## Rb2TiBr4I2 (C2/m)
r2SCAN results
volume: 36 Å3/atom

## BaRu2O6 (P-31m), (11-20) surface, d_slab = 7.9 Å
r2SCAN results
average DOS within approximately ±0.2 eV of the Fermi level: 0.409 states/eV per atom